When Sr₃CoGe₅O₁₄ (P321, no. 150) is calculated with PBE+U, the largest spin moment on one atom is 2.730 μB.

When LiV₂O₄ (Imma, no. 74) is calculated with r2SCAN, the largest spin moment on one atom is 1.460 μB.